Computed values

InGa$_5$Al$_2$Se$_8$ [P3m1], +3% biaxial (0001) strain at constant perpendicular cell length
functional: PBE+D3(BJ)
⟨d$_{NN}$⟩: 2.522 Å
minimum first-shell distance around Ga: 2.464 Å
largest Ga–ligand distance in the first coordination shell: 2.625 Å

MgCo$_2$Sn$_2$S$_2$ [C2/m], under biaxial strain of -3% in the (001) plane
functional: DFT (PBE)
DOS near E$_F$ (about ±0.2 eV): 0.507 states/eV per atom
maximum site-projected spin moment: 0.000 μB
strain-induced change in total energy: 11.73 meV per atom
average in-plane stress (σ$_{xx}$ + σ$_{yy}$)/2 (tensile > 0): -3.510 GPa

GeSi3C3Sn [P3m1], -1.6% uniaxial strain along [11-20]
functional: DFT-LDA
DOS near E$_F$ (about ±0.2 eV): 0.139 states/eV per atom

Au$_2$O$_3$F [R$\bar{3}$m]
functional: WC
E$_{form}$: -0.04 eV/atom

Fe5Si3 [P63/mcm], -2.4% biaxial strain in the (0001) plane
functional: DFT (r2SCAN)
DOS near E$_F$ (about ±0.4 eV): 0.634 states/eV per atom
spin polarization near the Fermi level: -51.60 %
maximum site-projected spin moment: 2.106 μB
measured: unstrained Fe5Si3 (D8_8 (Mn5Si3 type), P63/mcm): ordered moment = 1.05 μB (for Fe, 0 K, 4d site)

CoPtNi$_2$ [R$\bar{3}$m]
functional: DFT (PBE)
theoretical density: 12.43 g cm⁻³
⟨d$_{NN}$⟩: 2.504 Å
a-axis lattice constant: 2.623 Å
lattice constant c: 24.97 Å
avg. NN distance at the Co site (12 neighbors): 2.544 Å

PdRu$_3$GeSi$_3$ [Pm]
functional: SevenNet-l3i5 (machine-learned potential)
bulk modulus B: 172 GPa

Ge3C2S2 [P3], +2% biaxial strain in the (0001) plane
functional: DFT (PBEsol)
DOS near E$_F$ (about ±0.4 eV): 0.191 states/eV per atom
strain-induced change in total energy: 1.678 meV per atom
average in-plane stress (σ$_{xx}$ + σ$_{yy}$)/2 (tensile > 0): 0.942 GPa

CsPbFBr$_2$ [P4/mmm], under uniaxial strain of -2.25% in the [110] direction
functional: GLLB-SC
conduction-band effective mass: 0.26 mₑ

SrPbTi$_2$O$_6$ [Cmcm]
functional: PBEsol+U
hole effective mass (harmonic mean over directions): 0.570 mₑ

SrCaZr2O6 [Imm2]
functional: HSE06@PBE
computed lowest direct bandgap: 5.666 eV

Zr$_3$Si$_3$N$_8$ [R3]
functional: DFT (PBEsol)
mean atomic volume: 11.6 Å^3/atom